At the r²SCAN level, the point defect Sb_Se (site 4 of 5) in monoclinic ordered Sn0.5Ge0.5S0.375Se0.625 (space group Pm) (1 out of 10) (remark: doubtful: it includes the strain energy of another functional's geometry) shows a substitutional energy of 1.9 eV.

At the r²SCAN level, the point defect Sn_Cu in anti-ReO3 Cu3N (1 out of 24) (remark: doubtful) shows a substitutional energy of 1.1 eV.

At the optB88-vdW level, Ge substituting for Ga in Ag2Ga2SSe3 (space group C2) (1 in 8) (remark: doubtful: it includes the strain energy of another functional's geometry) shows a substitutional energy of 1.4 eV.

According to HSE06, the point defect Te_Se (next to 2 Ba, 1 Ca and 3 Sr) in monoclinic ordered Ba0.25Sr0.5Ca0.25Se (space group P2/m) (1 out of 16) has a substitutional energy of 0.8 eV.

According to PBEsol, the point defect Hf_Zr in hexagonal ZrCu2Sn (space group P6_3/mmc) (1 out of 8) has a substitutional energy of 0.3 eV.

According to r²SCAN, Ca substituting for La in La2BiO2 (space group I4/mmm) (1 in 10) has a substitutional energy of 1.4 eV.

According to PBEsol, Pt substituting for Al in AgAlS2 (space group P3m1) (1 in 9) has a substitutional energy of 2.5 eV.

At the PBEsol level, the point defect Pt_Ir in cubic Sr2Ca6Ir (space group Fm-3m) (1 out of 4) shows a substitutional energy of -1.2 eV.

According to HSE06, the point defect Zn_Ga in hexagonal Nb3GaC2 (space group P6_3/mmc) (1 out of 8) (remark: doubtful: the cell isn't fully relaxed) has a substitutional energy of 0.7 eV.

According to rVV10, Br substituting for Cl (site 1 of 3) in WCl4 (space group C2/m) (1 in 24) has a substitutional energy of 0.4 eV.

According to r²SCAN, the point defect Be_Ge in L12 Ni3Ge (1 out of 8) has a substitutional energy of 0.5 eV.

According to HSE06, the point defect Pd_Ni in monoclinic NiAu3 (space group C2/m) (1 out of 8) has a substitutional energy of -0.9 eV.

At the HSE06 level, the point defect I_Br (site 1 of 2) in triclinic Sc4BBr3Cl2 (space group P-1) (1 out of 9) (remark: doubtful: it includes the strain energy of another functional's geometry) shows a substitutional energy of 0.8 eV.

According to HSE06, the point defect Fe_Mo in monoclinic Ta2Mo (space group C2/m) (1 out of 12) has a substitutional energy of 1.6 eV.

At the r2SCAN+D3(BJ)-ATM+SOC level, Bi substituting for Ge (site 1 of 3) in Ba2MgAu3Ge4 (space group P-4m2) (1 in 16) (remark: doubtful: it includes the strain energy of another functional's geometry) shows a substitutional energy of 0.4 eV.

According to WC, the point defect As_Sn in cubic Cu4SnSb (space group F-43m) (1 out of 4) (remark: doubtful: it includes the strain energy of another functional's geometry) has a substitutional energy of 0.4 eV.